| Compound | Symmetry | System | Theory | Remark | Result |
|---|---|---|---|---|---|
| TlHF2 | R-3m | - | PET-MAD-S 1.6 (machine-learned potential) | without LO-TO splitting | highest zone-center phonon 1381 cm-1 |
| In4NSb2As | Cm | - | DFT-LDA | - | formation energy -0.01 eV/atom |
| Ga1 Rh4 Sc2 Zn1 | P4/mmm, tetragonal | - | DFT (r2SCAN) | - | volume 14.8 Å³/atom |
| Hg2 Mg2 S5 Zn1 | R3m, rhombohedral | (112̄0) in-plane biaxial strain of -2.25% | DFT (PBEsol) | - | calculated band gap 0.49 eV |
| MgB2C2 | I4/mcm | - | DFT (PBEsol) | - | electron effective mass 0.27 m_e |
| Cl2 Mn1 O2 Sr2 | I4/mmm, tetragonal | - | SevenNet-l3i5 (machine-learned potential) | - | volume 19.3 Å³/atom |
| Al1 Cd1 Ga1 S1 Se3 | P1, triclinic | - | TM | doubtful: the cell isn't fully relaxed | formation energy -0.72 eV/atom |
| I1 Li6 N1 O5 | F4̄3m, cubic | - | vdW-DF2 | - | formation energy -1.60 eV/atom |
| Ag2 B1 Ga1 S1 Se3 | P1, triclinic | (001) in-plane biaxial strain of -1% | DFT (PBEsol) | without LO-TO splitting | highest zone-center phonon 605 cm-1 |
| monoclinic AgCNS | - | [010]–[100] shear strain: +1.5% | DFT (r2SCAN) | doubtful: it relaxed to a cell whose proportions differ from the given one's by over 8% | calculated smallest direct gap 2.959 eV |
| MgZn4SSe4 | R3m | at 4.5 GPa | DFT (PBEsol) | - | volume 21.0 Å³/atom |
| La2Ni2SiP | P-6m2 | - | DFT (PBEsol) | doubtful | Drude plasma energy (along c) 0.789 eV |
| BaCuAuF6 | C2 | - | hybrid DFT (HSE06) | without LO-TO splitting | highest zone-center phonon 553 cm-1 |
| Cr2 Mo1 Ru1 | R3̄m, rhombohedral | - | hybrid DFT (HSE06) | - | calculated band gap 0.00 eV |
| Bi1 Lu2 O8 Ta1 | C2, monoclinic | - | r²SCAN+rVV10 | - | volume 12.1 Å³/atom |
| Ag1 Ni5 | Pmmm, orthorhombic | - | EAM (force field) | - | bulk modulus 130 GPa |
| La2 S2 Te1 | P3̄m1, trigonal | - | DFT (PBEsol) | without LO-TO splitting | highest zone-center phonon 254 cm-1 |
| Cu2 Ga1 Pd1 | P4/mmm, tetragonal | - | hybrid DFT (HSE06) | - | elastic constant C13 123.8 GPa; elastic constant C33 170.7 GPa; elastic constant C44 66.70 GPa; Poisson's ratio (Hill average) 0.358; longitudinal speed of sound in a polycrystal 4.611 km/s; transverse speed of sound in a polycrystal 2.166 km/s |
| Ag1 Ga2 Li1 S4 | I4̄2m, tetragonal | - | DFT (PBEsol) | - | lowest optical phonon at the zone centre (negative if imaginary) 61.02 cm⁻¹; mean electronic relative permittivity 6.092; long-wavelength refractive index (mean over directions) 2.468 |
| B1 Co1 | Cmcm, orthorhombic | - | hybrid DFT (HSE06) | - | density of states within about 0.2 eV of the Fermi level 0.184 states/eV per atom; mean Fermi velocity 4.579 10⁵ m/s |
| Ge1 Hf1 Ir1 | P6̄m2, hexagonal | - | DFT (r2SCAN) | - | resistivity times mean free path, ρλ (along c) 6.932 10⁻¹⁶ Ω m² |
| Hg1 Se1 Te3 Zn3 | P3m1, trigonal | - | PET-OMat-S (machine-learned potential) | - | shear modulus (Hill average) 17.90 GPa; Young's modulus (Hill average) 46.89 GPa; elastic constant C11 63.22 GPa; elastic constant C12 30.35 GPa; elastic constant C13 25.51 GPa; elastic constant C33 81.77 GPa |
| Cu1 Ir2 Zn5 | I4/mmm, tetragonal | - | hybrid DFT (HSE06) | doubtful: the average over energy may be far from the value at the Fermi level itself, and can even change the other way | density of states within about 0.2 eV of the Fermi level 0.308 states/eV per atom |
| GaBNAs | P-6m2 | at 1.5 GPa | HSE06+D3 | doubtful: two programs disagree under rev-vdW-DF2 | calculated band gap 0.27 eV |